Within PET-OMAD-S (machine-learned potential), AlInSSe$_{2}$ (#9) is found to have a heat of formation of -0.68 eV atom⁻¹. PbGeSiN$_{4}$ (#74) was studied in PBEsol, where its heat of formation equals 0.21 eV atom⁻¹. Within rMS-RPBEl, ZrZn$_{3}$ (#194) (remark: doubtful: it includes the strain energy of another functional's geometry) is found to have a heat of formation of -0.31 eV atom⁻¹. Ba$_{2}$Mg$_{2}$Al$_{5}$Ga (#21) was studied in HSE06, where its heat of formation equals -0.25 eV atom⁻¹. Within PET-OMat-S (machine-learned potential), In$_{3}$AlSb$_{2}$As$_{2}$ (#160) is found to have a heat of formation of -0.17 eV atom⁻¹. In$_{2}$S$_{2}$Se (#44) was studied in PBEsol, where its heat of formation equals -0.51 eV atom⁻¹. Ga2BN2Sb (Cm) was studied in PET-OMat-S (machine-learned potential), where its heat of formation equals -0.21 eV atom⁻¹. Within SCAN, Ca$_{2}$ZnSi (#38) is found to have a heat of formation of -0.41 eV atom⁻¹. Within rVV10, Ti3S2Se4 (P-3m1) is found to have a heat of formation of -1.20 eV atom⁻¹. Within OFR2, PdAuIn$_{4}$ (#123) (remark: doubtful: it includes the strain energy of another functional's geometry) is found to have a heat of formation of -0.38 eV atom⁻¹. Within LDA, VZr$_{2}$Se$_{3}$S$_{3}$ (#1) (remark: doubtful: it includes the strain energy of another functional's geometry) is found to have a heat of formation of -1.21 eV atom⁻¹. HfNbN (#31) was studied in MACE-MPA-0 (machine-learned potential), where its heat of formation equals -1.13 eV atom⁻¹. AgPS (#62) was studied in PBEsol, where its heat of formation equals -0.12 eV atom⁻¹. MgZnSb$_{2}$O$_{7}$ (#5) was studied in r2SCAN-L, where its heat of formation equals -1.66 eV atom⁻¹. Within HSE06, Mg$_{2}$Y$_{2}$Cu$_{2}$As$_{3}$P (#8) is found to have a heat of formation of -1.02 eV atom⁻¹. Within PET-OMat-S (machine-learned potential), TaZr$_{2}$Ge$_{6}$ (#21) is found to have a heat of formation of -0.44 eV atom⁻¹. Within PBEsol, Mn$_{2}$AlSi$_{2}$ (#164) (remark: not the ground state) is found to have a heat of formation of -0.23 eV atom⁻¹. Within TPSS, Ga$_{3}$NPSb (#156) (remark: doubtful: it includes the strain energy of another functional's geometry) is found to have a heat of formation of 0.01 eV atom⁻¹. Within MS-B86bl, WVSiGe$_{3}$ (#38) (remark: doubtful: it includes the strain energy of another functional's geometry) is found to have a heat of formation of -0.17 eV atom⁻¹. Within rVV10, ordered HfS$_{0.5}$Se$_{1.5}$ (#2) is found to have a heat of formation of -1.37 eV atom⁻¹. ordered PbGe$_{3.5}$Si$_{0.5}$ (#44) was studied in PBEsol, where its heat of formation equals 0.17 eV atom⁻¹. Within SevenNet-l3i5 (machine-learned potential), TaNbCo$_{3}$Ag (#160) is found to have a heat of formation of 0.10 eV atom⁻¹. RbVCl$_{6}$ (#12) was studied in TM, where its heat of formation equals -1.36 eV atom⁻¹. MgAlNS (#123) was studied in PET-OMat-S+D3(BJ) (machine-learned potential), where its heat of formation equals -0.78 eV atom⁻¹. PtNi$_{2}$Cu$_{3}$ (#187) was studied in r2SCAN, where its heat of formation equals 0.04 eV atom⁻¹. VNi$_{2}$Al$_{3}$ (#123) was studied in PBEsol, where its heat of formation equals -0.51 eV atom⁻¹. Within MS-B86bl, Ba$_{2}$CaTa$_{2}$O$_{8}$ (#166) is found to have a heat of formation of -2.84 eV atom⁻¹. La$_{3}$AsO$_{6}$ (#148) was studied in r2SCAN, where its heat of formation equals -2.93 eV atom⁻¹. Ga$_{3}$BP$_{4}$ (#8) was studied in PBEsol, where its heat of formation equals -0.25 eV atom⁻¹. Within LDA, ordered Ga$_{0.75}$Al$_{0.25}$As (#25) (remark: doubtful: it includes the strain energy of another functional's geometry) is found to have a heat of formation of -0.35 eV atom⁻¹. GaAl$_{3}$AsBi$_{3}$ (#156) was studied in PBEsol, where its heat of formation equals 0.05 eV atom⁻¹. RuNaF6 (R-3) was studied in AM05, where its heat of formation equals -2.12 eV atom⁻¹.